Simulation summary

1. In₂GaTe₂S (space group No. 99): LDA volume per atom 27 Å³/atom
2. β-InSe (space group No. 194), at 1 GPa: HSE06+D3 volume per atom 29 Å³/atom
3. ordered ZnGa₀.₅Al₀.₅ (space group No. 12), +1.2% isotropic strain within the (001) plane: HSE06 volume per atom 16 Å³/atom
4. MnCo₃Pt₂Ni₂ (space group No. 115): r²SCAN volume per atom 12 Å³/atom